Simulation summary

According to DFT-r2SCAN, Ba₂Ac₃As₄ [R3̄m] has a density of 5.85 g/cm³, an energy above competing phases of 15 meV/atom, a cohesive energy of 4.45 eV/atom and a states at Fermi level of 0.24 per eV per atom.
According to DFT-r2SCAN, KTaSe₃ [R3m] has a density of 5.57 g/cm³, an energy above competing phases of 159 meV/atom and a cohesive energy of 4.23 eV/atom.
According to DFT-r2SCAN, KBiTi2O6 [Pmm2] has a density of 5.58 g/cm³, an energy above competing phases of -22 meV/atom and a cohesive energy of 5.64 eV/atom. When K0.5Bi0.5TiO3 (alloy, tetragonal, P4mm) is measured, the density is 5.77 g/cm³ (ceramic, 298 K, X-ray density, powder XRD Rietveld).
At the DFT-PBE level, Cs₂Au₂SnS₄ [Fddd] shows a density of 5.02 g/cm³, an energy above competing phases of -22 meV/atom and a cohesive energy of 3.28 eV/atom.
At the DFT-r2SCAN level, Pb₂MgF₆ [I4/mmm] shows a density of 7.59 g/cm³, an energy above competing phases of 7 meV/atom and a cohesive energy of 4.38 eV/atom.
According to DFT-r2SCAN, Mg₃Zr₂N₄ [R3̄m] has a density of 4.08 g/cm³, an energy above competing phases of 272 meV/atom, a cohesive energy of 5.12 eV/atom and a states at Fermi level of 0.23 per eV per atom.
At the DFT-r2SCAN level, stannite Cu₂ZnSnS₄ shows a density of 4.60 g/cm³, an energy above competing phases of 5 meV/atom and a cohesive energy of 3.61 eV/atom. Experimentally, Cu2ZnSnS4 (I-42m) has a density of 4.54 g/cm³ (kesterite, powder, measured density, not X-ray, direct density measurement).
According to DFT-r2SCAN, ReMnGe₃ [P4̄c2] has a density of 9.86 g/cm³, an energy above competing phases of 107 meV/atom, a cohesive energy of 4.44 eV/atom and a states at Fermi level of 0.21 per eV per atom.
At the r2SCAN+rVV10 level, CsKAgSb [Pnma] shows a density of 4.54 g/cm³, an energy above competing phases of 11 meV/atom and a cohesive energy of 2.40 eV/atom.
At the r2SCAN+rVV10 level, Pb₃HgBr₆ [P2₁/m] shows a density of 7.02 g/cm³ and a cohesive energy of 2.81 eV/atom.
According to r2SCAN+U+rVV10, Pb₂MnNbO₆ [P1] has a density of 8.59 g/cm³ and an energy above competing phases of 20 meV/atom.
According to r2SCAN+D4, Ge₅Sb₂Te₅ [P3m1] has a density of 6.25 g/cm³ and a states at Fermi level of 0.054 per eV per atom.
According to r2SCAN+rVV10, RuV₂Cl₆ [R3̄] has a density of 3.72 g/cm³, an energy above competing phases of 124 meV/atom and a cohesive energy of 4.09 eV/atom.
According to DFT-r2SCAN, UNSe [P4/nmm] has a density of 10.54 g/cm³, an energy above competing phases of -84 meV/atom, a cohesive energy of 5.91 eV/atom and a states at Fermi level of 0.53 per eV per atom.
At the r2SCAN+rVV10 level, Rh3Zn5 [Im-3m] shows a density of 10.01 g/cm³, an energy above competing phases of 8 meV/atom, a cohesive energy of 3.66 eV/atom and a states at Fermi level of 0.31 per eV per atom.
According to DFT-r2SCAN, ThIr₄B₄ [P4₂/n] has a density of 14.71 g/cm³, an energy above competing phases of 4 meV/atom, a cohesive energy of 7.21 eV/atom and a states at Fermi level of 0.30 per eV per atom.